- orthorhombic CsTlTcFCl5 (No. 44): mBEEF (remark: doubtful: the average over energy may be far from the value at the Fermi level itself, and can even change the other way) D(E) averaged from about 0.4 eV below to about 0.4 eV above E_F 0.880 states/eV per atom
- bronze-phase titanium(IV) oxide, arsenic substituting for oxygen (AsO) (site 2 of 4), 1/24 substitution: PBEsol (remark: doubtful: the cell isn't fully relaxed) total magnetic moment per cell 1 μB, largest on-site spin moment 0.190 μB
- monoclinic Mo2N3(010) slab (No. 8), 12.8 Å thick layer: PBEsol (remark: doubtful) work function 4.18 eV
- Hf2S3Se, neutral hafnium vacancy defect (VHf) (next to 3 S and 3 Se) in a sheet, periodic cell with 36 atoms: r2SCAN+rVV10 (remark: doubtful: the moment doesn't fit the electron count, so bands are partly filled on this k-mesh) total magnetic moment per cell 1.499 μB, largest on-site spin moment 0.604 μB
- tetragonal BaGeAs2(110) slab (No. 122), 10.5 Å thick layer: PBEsol ionization energy 4.07 eV
- tetragonal SnSTe (No. 109): r2SCAN D(E) averaged from about 0.4 eV below to about 0.4 eV above E_F 0.300 states/eV per atom
- cubic Sc2Pd (No. 227), lanthanum substituting for scandium (LaSc) (14-fold site), 1/16 substitution: r2SCAN calculated E_LUMO − E_HOMO 0.000 eV
- monoclinic CsGaSe2 (No. 5), neutral cesium vacancy defect (VCs), 32-atom supercell, referenced to the pure elements: SCAN+rVV10 (remark: doubtful: it includes the strain energy of another functional's geometry) ΔE_f 4.08 eV
- Y2ScCu3 (P4/mmm), (101) surface, 9.6 Å film: r2SCAN D(E) averaged from about 0.2 eV below to about 0.2 eV above E_F 0.711 states/eV per atom
- ScAsTe (P4/nmm), Ge substituting for As, 1 in 8: r2SCAN (remark: doubtful) substitution energy 0.49 eV
- chalcopyrite zinc tin diarsenide, rhodium substituting for zinc (RhZn), 1/8 substitution: HSE06 calculated E_LUMO − E_HOMO 0.000 eV
- tetragonal Hf2CoN2(001) slab (No. 139), 5.8 Å thick layer: r2SCAN+SOC magnetization M 0.18 Bohr magnetons per atom
- SrRuIrGa2 (I-4m2), (100) surface, 12.7 Å film: PBEsol surface energy per unit area 1.52 J/m^2
- tetragonal V4GaGe (No. 123): HSE06 (remark: doubtful: it includes the strain energy of another functional's geometry) formation enthalpy -0.35 eV per atom
- hexagonal V2WMoS8 (No. 187), neutral lithium interstitial defect (Li_i), 36-atom supercell, referenced to the pure elements: rVV10 ΔE_f -1.95 eV
- monoclinic scandium digermanide (ScGe2) (No. 15), zirconium substituting for scandium (ZrSc), 1/10 substitution: r2SCAN lattice parameter a 3.858 Å, b-axis length 15.10 Å, unit-cell edge length c 3.783 Å, average bond length at the dopant site (10 nearest neighbors) 2.904 Å, change in average atomic volume -0.192 %